Calculated properties

the reactant complex of the gas-phase oxygen transfer Ru(PhEt) + N2O → RuO(PhEt) + N2 (triplet; PhEt: ethylbenzene) was studied in PBE0-D3(BJ)//ωB97X-D3(BJ) (ωB97X-V for some structures) (remark: not checked against measurements), where its 298 K enthalpy referenced to the isolated reactants equals -72.2 kJ/mol.
Within r2SCAN-D4//ωB97X-D3(BJ), the reactant complex of the gas-phase reaction Mo(cyclo[CH2CHCHCHCHCHCH])(CO)2 + C6H5OH → MoH(cyclo[CH2CHCHCHCHCHCH])(OC6H5)(CO)2 (singlet; second reactant: a molecular model of a phenolic hydroxyl; surface modeled: an oxidised carbon mask, or a resist) (remark: not checked against measurements) is found to have a 298 K enthalpy referenced to the isolated reactants of -83.2 kJ/mol.
the product complex of the gas-phase silylation Ir(Me-amd)(CO)2 + SiH4 → Ir(SiH3)(CO)2 + HMe-amd (singlet; HMe-amd: N,N'-dimethylacetamidine, Me-amd: N,N'-dimethylacetamidinate) was studied in PBE0-D3(BJ)//ωB97X-D3(BJ) (remark: not checked against measurements), where its 298 K enthalpy referenced to the isolated reactants equals -69.5 kJ/mol.
the product complex of the gas-phase silylation Ir(C2H4)2Cp + SiH4 → Ir(C2H4)2(SiH3) + CpH (in the singlet electronic state) was studied in PBE0-D3(BJ)//ωB97X-D3(BJ) (remark: not checked against measurements), where its 298 K enthalpy referenced to the isolated reactants equals -32.4 kJ/mol.
the prereaction complex for C6H5NH2(g) + Si(OCH3)(OSiH3)3(g) → CH3OH(g) + Si(OSiH3)3(NHC6H5)(g) (singlet; second reactant: a molecular model of a methoxy group; surface modeled: silica) was studied in r2SCAN-D4//ωB97X-D3(BJ) (remark: not checked against measurements), where its 298 K enthalpy referenced to the isolated reactants equals -27.3 kJ/mol.
the reactant complex of the gas-phase protolysis Cu(acac)2 + HCOOH → Cu(HCOO)(acac) + Hacac (doublet; Hacac: acetylacetone (enol), acac: acetylacetonate) was studied in PBE0-D3(BJ)//ωB97X-D3(BJ) (remark: not checked against measurements), where its 298 K enthalpy referenced to the isolated reactants equals -50.8 kJ/mol.
the product-side complex on the gas-phase ligand-exchange pathway from Ga(CH3)3 + SiH2I2 to Ga(CH3)2I + SiH2ICH3 (in the singlet electronic state) was studied in r2SCAN-D4//ωB97X-D3(BJ) (remark: not checked against measurements), where its 298 K enthalpy referenced to the isolated reactants equals -118.4 kJ/mol.
Within ωB97M-V//ωB97X-D3(BJ), the initial complex formed between TiF4 and SiF2 in the gas phase en route to the insertion product Ti(SiF3)F3 (in the singlet electronic state) (remark: not checked against measurements) is found to have a 298 K enthalpy referenced to the isolated reactants of -26.8 kJ/mol.
Within PW6B95-D3(BJ)//ωB97X-D3(BJ), the product complex in the Rh(CH2CHCH2)2(SiHCl2) + CH3CHCH2 silylation channel of the gas-phase Rh(CH2CHCH2)3 + SiH2Cl2 reaction (in the singlet electronic state) (remark: not checked against measurements) is found to have a 298 K enthalpy referenced to the isolated reactants of -107.0 kJ/mol.
Within PBE0-D3(BJ)//ωB97X-D3(BJ), the initial complex formed between TaCl5 and SiH2 in the gas phase en route to the insertion product Ta(SiH2Cl)Cl4 (in the singlet electronic state) (remark: not checked against measurements) is found to have a 298 K enthalpy referenced to the isolated reactants of -122.0 kJ/mol.
Within r2SCAN-D4//ωB97X-D3(BJ), the reactant adduct of the vapor-phase abstraction step Al(CH3)3 + CH3 → Al(CH2)(CH3)2 + CH4 (2S+1 = 2) (remark: not checked against measurements) is found to have a 298 K enthalpy referenced to the isolated reactants of -28.4 kJ/mol.
Within r2SCAN-D4//ωB97X-D3(BJ), the reactant complex of the gas-phase reaction Hf(CH3O)(MeCp)2(CH3) + SiH3NHSiH3 → Hf(N(SiH3)2)(CH3O)(MeCp)(CH3) + MeCpH (singlet; second reactant: a molecular model of an imide bridge; surface modeled: silicon nitride; MeCpH: 1-methylcyclopentadiene) (remark: not checked against measurements) is found to have a 298 K enthalpy referenced to the isolated reactants of -29.5 kJ/mol.
the reactant complex of the gas-phase reaction HfCpCl3 + Si(OH)2(OSiH3)2 → Hf(OSi(OH)(OSiH3)2)CpCl2 + HCl (singlet; second reactant: a molecular model of a geminal silanol; surface modeled: silica) was studied in r2SCAN-D4//ωB97X-D3(BJ) (remark: not checked against measurements), where its 298 K enthalpy referenced to the isolated reactants equals -59.2 kJ/mol.
Within ωB97M-V//ωB97X-D3(BJ), the product complex of the gas-phase ligand exchange CoCl2 + Al(CH3)3 → Co(CH3)Cl + Al(CH3)2Cl (quartet) (remark: not checked against measurements) is found to have a 298 K enthalpy referenced to the isolated reactants of -148.4 kJ/mol.
the reactant complex of the gas-phase ligand exchange Ru(C2H5)Cp(CO)2 + AlI3 → RuCpI(CO)2 + Al(C2H5)I2 (in the singlet electronic state) was studied in PBE0-D3(BJ)//ωB97X-D3(BJ) (remark: not checked against measurements), where its 298 K enthalpy referenced to the isolated reactants equals -61.2 kJ/mol.
Within r2SCAN-D4//ωB97X-D3(BJ), the reactant complex of the gas-phase reaction Hf(CH3O)3Cp + SiH3OH → Hf(OSiH3)(CH3O)2Cp + CH3OH (singlet; second reactant: a molecular model of a lone silanol, in its smallest model; surface modeled: silica) (remark: not checked against measurements) is found to have a 298 K enthalpy referenced to the isolated reactants of -49.6 kJ/mol.
the encounter complex for gas-phase conversion of MoCl5 and SiH(CH3)3 into MoHCl4 and SiCl(CH3)3 by ligand exchange (2S+1 = 2) was studied in ωB97M-V//ωB97X-D3(BJ) (remark: not checked against measurements), where its 298 K enthalpy referenced to the isolated reactants equals -40.3 kJ/mol.
the reactant adduct in the vapor-phase protolysis step ZrF4 + HCOOH → Zr(HCOO)F3 + HF (in the singlet electronic state) was studied in PW6B95-D3(BJ)//ωB97X-D3(BJ) (remark: not checked against measurements), where its 298 K enthalpy referenced to the isolated reactants equals -85.3 kJ/mol.
Within r2SCAN-D4//ωB97X-D3(BJ), the reactant complex of the gas-phase insertion Pt(CH3)3Cp + SiH2 → Pt(SiH2CH3)(CH3)2Cp (in the singlet electronic state) (remark: not checked against measurements) is found to have a 298 K enthalpy referenced to the isolated reactants of -33.9 kJ/mol.
Within ωB97M-V//ωB97X-D3(BJ), an intermediate complex in the ligand exchange Ta(CH3)3Cl2 + AlH3 → TaH(CH3)2Cl2 + AlH2(CH3) in the gas phase (spin multiplicity 1, containing both the breaking and the forming bonds) (remark: not checked against measurements) is found to have a 298 K enthalpy referenced to the isolated reactants of -69.6 kJ/mol.
the prereaction adduct in the vapor-phase silylation GaF3 + SiH2Cl2 → Ga(SiHCl2)F2 + HF (in the singlet electronic state) was studied in PW6B95-D3(BJ)//ωB97X-D3(BJ) (remark: not checked against measurements), where its 298 K enthalpy referenced to the isolated reactants equals -54.5 kJ/mol.
Within r2SCAN-D4//ωB97X-D3(BJ), an intermediate complex in the ligand exchange InF3 + Al(CH3)2Cl → InClF2 + Al(CH3)2F in the gas phase (spin multiplicity 1, containing both the breaking and the forming bonds) (remark: not checked against measurements) is found to have a 298 K enthalpy referenced to the isolated reactants of -210.9 kJ/mol.
the prereaction complex for WCl5(g) + C6H5OH(g) → W(OC6H5)Cl4(g) + HCl(g) (doublet; second reactant: a molecular model of a phenolic hydroxyl; surface modeled: an oxidised carbon mask, or a resist) was studied in ωB97M-V//ωB97X-D3(BJ) (remark: not checked against measurements; strong spin-orbit coupling is left out), where its 298 K enthalpy referenced to the isolated reactants equals -60.6 kJ/mol.
Within r2SCAN-D4//ωB97X-D3(BJ), the product complex for WCl5 + Si(NH2)3 → WCl4 + SiCl(NH2)3 in the gas phase (triplet; second reactant: a molecular model of a K centre, which is a threefold Si with an unpaired electron; surface modeled: silicon nitride) (remark: not checked against measurements; strong spin-orbit coupling is left out) is found to have a 298 K enthalpy referenced to the isolated reactants of -314.4 kJ/mol.